SnReSe4 (P3m1) was studied in rev-vdW-DF2, where its formation enthalpy equals -0.09 eV/atom.
Pt$_3$TeSe$_3$S$_2$ (R3) was studied in PBE (remark: doubtful: it includes the strain energy of another functional's geometry), where its formation enthalpy equals -0.33 eV/atom.
Zr$_2$CN (P$\bar{3}$m1) was studied in r2SCAN, where its formation enthalpy equals -1.55 eV/atom.
Cd$_3$PBi (Cmme) was studied in PET-OMat-S (machine-learned potential), where its formation enthalpy equals 0.11 eV/atom.
FeRhAsBi (P3m1) was studied in PET-OMat-S (machine-learned potential) (remark: not the ground state), where its formation enthalpy equals 0.03 eV/atom.
WMo3N4 (P3m1) (P3m1 order with 12% unlike pairs) was studied in MACE-MPA-0 (machine-learned potential), where its formation enthalpy equals -0.37 eV/atom.
Within r2SCAN, InScN$_2$ (C2/m) (remark: doubtful: it includes the strain energy of another functional's geometry) is found to have a formation enthalpy of -1.04 eV/atom.
Hg$_4$MgO$_5$ (R3m) was studied in LDA, where its formation enthalpy equals -1.01 eV/atom.
Rh$_3$Re (P6$_3$/mmc) was studied in PBE, where its formation enthalpy equals -0.09 eV/atom.
Within PBEsol, Co$_2$RhNi (P3m1) is found to have a formation enthalpy of 0.06 eV/atom.
MnCuSeTe (R3m) was studied in PBEsol (remark: not the ground state), where its formation enthalpy equals -0.11 eV/atom.
Within PBE, NiLiO$_6$Br (P312) (remark: doubtful) is found to have a formation enthalpy of -0.36 eV/atom.
Within PW91, Ga2AlAs3 (Cm) (Cm order with 44% unlike pairs) (remark: doubtful: it includes the strain energy of another functional's geometry) is found to have a formation enthalpy of -0.41 eV/atom.
Within LDA, SnGeO$_2$Se$_2$ (Cmmm) is found to have a formation enthalpy of -0.76 eV/atom.
Al$_2$PAs (R3m) was studied in PBE, where its formation enthalpy equals -0.55 eV/atom.
TaScC$_2$ (Imma) was studied in r2SCAN (remark: doubtful: it includes the strain energy of another functional's geometry), where its formation enthalpy equals -0.86 eV/atom.
Within PBE+D3(BJ), ZnMgI$_4$ (P2/m) is found to have a formation enthalpy of -1.06 eV/atom.
GaB$_3$N$_2$As$_2$ (R3m) was studied in PBEsol, where its formation enthalpy equals -0.05 eV/atom.
Within WC, CaCu5 (P6/mmm) (remark: doubtful: it includes the strain energy of another functional's geometry) is found to have a formation enthalpy of -0.12 eV/atom.
Within PET-MAD-S 1.6 (machine-learned potential), GaScBN3 (Amm2) (remark: doubtful: it includes the strain energy of another functional's geometry) is found to have a formation enthalpy of -0.68 eV/atom.
Within SevenNet-0 (machine-learned potential), Fe$_{13}$Ge$_3$ (Pm$\bar{3}$m) is found to have a formation enthalpy of -0.13 eV/atom.
Within PBEsol, CuCo (P$\bar{6}$m2) is found to have a formation enthalpy of 0.16 eV/atom.
TiHfN$_2$ (P4/nmm) was studied in PBE, where its formation enthalpy equals -1.73 eV/atom.
Within PBE+U, Eu4Pd13Au9 (P-6m2) is found to have a formation enthalpy of -0.29 eV/atom.